Calculated properties

A (551) slab of Ba2CoH6 in Fm-3m was studied in r²SCAN, where its work function equals 2.2 eV.
A (100) slab of FeIrO4 in I4_1md was studied in r²SCAN, where its work function equals 6.3 eV.
Within r²SCAN, a (411) slab of MgPd4Au4 in I4/mmm is found to have a work function of 4.9 eV.
Within r²SCAN, a (20-1) slab of Zr2TiC2 in C2/m is found to have a work function of 3.4 eV.
Within r²SCAN, a (013) slab of HfCuSi in Pnma is found to have a work function of 4.2 eV.
The (061) surface of Mn2CoAl2B2 in Cmmm was studied in r²SCAN, where its work function equals 4.7 eV.
A (001) slab of ThB2C2 in P4/mbm was studied in r²SCAN, where its work function equals 3.0 eV.
A (10-11) slab of Nd10In3Te3 in P-62m was studied in r²SCAN, where its work function equals 3.0 eV.
A (109) slab of Fe8Pt in I4/mmm was studied in r²SCAN, where its work function equals 4.9 eV.
Within r²SCAN, the (001) surface of Ti2Ge in I4/mcm is found to have a work function of 4.4 eV.
A (041) slab of Mn2Pt5Ga in Pbam was studied in r²SCAN, where its work function equals 5.0 eV.
A (10-10) slab of Zr5Sn3 in P6_3/mcm was studied in PBEsol, where its work function equals 4.4 eV.
Within PBEsol, a (110) slab of LiPtAl2 in Fm-3m is found to have a work function of 3.9 eV.
Within r²SCAN, a (10-11) slab of La2Fe2Co15 in R-3m is found to have a work function of 3.3 eV.
Within r²SCAN, a (112) slab of TaFeP in Pnma (no spin) is found to have a work function of 4.4 eV.
Within r²SCAN, a (221) slab of LiWRu2 in Fm-3m is found to have a work function of 3.9 eV.
A (113) slab of Mg7In5 in P4/mmm was studied in r²SCAN, where its work function equals 3.8 eV.
Within r²SCAN, the (20-1) surface of Mn6Fe7 in C2/m is found to have a work function of 4.0 eV.
The (010) surface of Mn3Ga4 in C2/m was studied in r²SCAN, where its work function equals 4.4 eV.
Within r²SCAN, a (11-1) slab of Ru2O5 in C2/c is found to have a work function of 6.6 eV.
Within r²SCAN, a (112) slab of Sc3OsC4 in Immm is found to have a work function of 3.6 eV.
Within r²SCAN, a (111) slab of NiIn5 in Pmma (no spin) is found to have a work function of 4.0 eV.
A (114) slab of TiGa2 in I4_1/amd was studied in r²SCAN, where its work function equals 4.4 eV.
A (21-31) slab of YCo3Ni2 in P6/mmm was studied in r²SCAN, where its work function equals 3.9 eV.
Within r²SCAN, a (31-4) slab of γ-Ti3O5 is found to have a work function of 4.1 eV.
Within r²SCAN, a (111) slab of CsCrN2 in Fd-3m is found to have a work function of 1.9 eV.
Within r²SCAN, a (110) slab of VPt3 in Pm-3m is found to have a work function of 4.8 eV.
Within r²SCAN, a (11-22) slab of ZrTi3 in P6_3/mmc is found to have a work function of 3.3 eV.
Within r²SCAN, the (01-12) surface of Mn2Co3Al in P-3m1 is found to have a work function of 4.0 eV.
Within r²SCAN, a (102) slab of CaMnFeGe2 in P4/nmm is found to have a work function of 3.6 eV.
A (100) slab of Na2AuBi2 in C2/m was studied in r²SCAN, where its work function equals 3.5 eV.
Within r²SCAN, a (001) slab of V8N in P4_2/mnm is found to have a work function of 3.7 eV.